DFT results

[HSE06 ΔSCF] nitrided SiO₂ film on a 4H-SiC(112̄0) substrate, O atom (bonded to 2 Si at 1.64 Å with an angle of 123°; 5.8 Å from the defect's centre; 3.8 Å into the amorphous SiO2 from the other interface) at interstitial H (charge +1; 3.1 Å into the amorphous SiO2 from the interface) in a stack (remark: atoms' shifts narrowly missed their lab check; one small model of the interface): O 1s CLS vs. mean BE inside defect-free a-SiO₂ = 0.59 eV
[r2SCAN ΔSCF] α-quartz germanium(IV) oxide (space group #152), vacancy–vacancy defect pair (V(O)–V(Ge)), charge -2, atom: O with 1 Ge at 1.68 Å, 2.0 Å from the defect (remark: such values missed their lab check; an unsure alignment): O 1s binding energy shift with respect to the pristine bulk = -3.70 eV, O 1s BE shift due to initial-state effects, relative to the perfect lattice = -3.28 eV